PBEsol+DMFT run on Fe-Ir compound Fe5Ir4 [I4/mmm], +1.2% shear strain between [110] and [001] (remark: not the ground state) finished: largest persistent d-electron local moment in the paramagnet = 1.108 Bohr magnetons, maximum equal-time d-shell moment = 2.104 Bohr magnetons, quasi-particle mass in units of the bare band mass = 2.084
PBEsol+DMFT run on CoN [F-43m], +1% biaxial strain in the (110) plane finished: largest persistent d-electron local moment in the paramagnet = 0.295 Bohr magnetons, maximum equal-time d-shell moment = 1.651 Bohr magnetons, quasi-particle mass in units of the bare band mass = 1.470
PBEsol+DMFT run on spinel nickel orthogermanate, +3% uniaxial strain along [110] finished: largest persistent d-electron local moment in the paramagnet = 1.878 Bohr magnetons, maximum equal-time d-shell moment = 1.911 Bohr magnetons
PBEsol+DMFT run on ZnTi2O4 (zinc titanium oxide) [Cmcm] finished: largest persistent d-electron local moment in the paramagnet = 0.186 Bohr magnetons, maximum equal-time d-shell moment = 1.341 Bohr magnetons, quasi-particle mass in units of the bare band mass = 1.415
PBEsol+DMFT run on LaPd3B [Pm-3m] finished: largest persistent d-electron local moment in the paramagnet = 0.035 Bohr magnetons, maximum equal-time d-shell moment = 0.788 Bohr magnetons, quasi-particle mass in units of the bare band mass = 1.022
PBEsol+DMFT run on FeIr3 [Pm-3m], +2.25% biaxial strain in the (111) plane, other dimensions held (remark: doubtful: differences from other cells or methods may come from unequal k-meshes, smearings or other settings) finished: largest persistent d-electron local moment in the paramagnet = 1.252 Bohr magnetons, maximum equal-time d-shell moment = 2.213 Bohr magnetons, quasi-particle mass in units of the bare band mass = 1.676
PBEsol+DMFT run on Cr-Co-Ni compound Cr6CoNi [P-6m2] finished: largest persistent d-electron local moment in the paramagnet = 0.376 Bohr magnetons, maximum equal-time d-shell moment = 2.049 Bohr magnetons, quasi-particle mass in units of the bare band mass = 1.390
PBEsol+DMFT run on Ti2Se3 (titanium selenide) [R-3m], +1% uniaxial strain along [11-20] finished: largest persistent d-electron local moment in the paramagnet = 0.265 Bohr magnetons, maximum equal-time d-shell moment = 1.583 Bohr magnetons, quasi-particle mass in units of the bare band mass = 1.307
PBEsol+DMFT run on FeSb2O6 [P-31m], P-31m order with 67% unlike pairs finished: largest persistent d-electron local moment in the paramagnet = 3.876 Bohr magnetons, maximum equal-time d-shell moment = 3.894 Bohr magnetons
PBEsol+DMFT run on V2Ta3Mo2C7 (vanadium tantalum molybdenum carbide) [R3m] finished: largest persistent d-electron local moment in the paramagnet = 0.216 Bohr magnetons, maximum equal-time d-shell moment = 1.769 Bohr magnetons, quasi-particle mass in units of the bare band mass = 1.141
PBEsol+DMFT run on VSi3C4 [R3m] finished: largest persistent d-electron local moment in the paramagnet = 0.320 Bohr magnetons, maximum equal-time d-shell moment = 1.702 Bohr magnetons, quasi-particle mass in units of the bare band mass = 1.241
PBEsol+DMFT run on D022 VNi3 [I4/mmm] finished: largest persistent d-electron local moment in the paramagnet = 0.272 Bohr magnetons, maximum equal-time d-shell moment = 1.903 Bohr magnetons, quasi-particle mass in units of the bare band mass = 1.404